Simulation summary

We ran GGA-PBE on Z-phase CrTaN (space group No. 129) and found that its ΔH_f is -0.76 eV atom⁻¹.

We ran GGA-PBE on cubic TaW (space group No. 221) and found that its magnetic moment is 0.00 μB/atom.

We ran r²SCAN on Li5GeN3 (space group C2221) and found that its volume per atom is 9.1 A^3/atom.

When half-Heusler HfIrSb is calculated with GGA-PBE, the calculated density is 12.84 g/cc and the cohesive energy (E_coh) is 6.37 eV atom⁻¹.

When rhombohedral Mn5AsTe4 (space group No. 166) is calculated with r²SCAN, the volume per atom is 22.9 A^3/atom.

When KMgP (space group P4/nmm) is calculated with r2SCAN+rVV10, the volume per atom is 24.6 A^3/atom.

We ran r2SCAN+rVV10 on hexagonal ordered VSe0.25S1.75 (space group No. 186) and found that its volume per atom is 18.1 A^3/atom.

We ran r²SCAN on cubic La3AlCl3 (space group No. 221) (no spin) and found that its shear modulus μ is 26.8 GPa and its modulus of elasticity in tension is 67.1 GPa.

When triclinic K4PbO4 (space group No. 2) is calculated with GGA-PBE, the magnetic moment is 0.00 μB/atom.

In the lab, HgAl2Se4 (spinel, Fd-3m) shows a density of 6.06 g/cm³ (metastable high-pressure phase, X-ray density). When tetragonal HgAl2Se4 (space group No. 121) is calculated with HSEsol, the calculated E_g^dir is 2.29 eV, the calculated density is 5.43 g/cc and the decomposition energy (negative if stable) is 16 meV per atom.

When orthorhombic Tl4Mg2FeCl11 (space group No. 38) is calculated with r2SCAN+U+rVV10, the ferromagnetic stabilization energy relative to the lowest competing magnetic order is -182 meV per magnetic atom.

When monoclinic K2PbCl6 (space group No. 14) (species: Cl2, start: crystal) is calculated with r²SCAN, the reaction energy for Cl2 evolution is 0.60 eV per molecule and the relative mass loss Δm/m_0 for the first Cl2 release step is 14.2 %.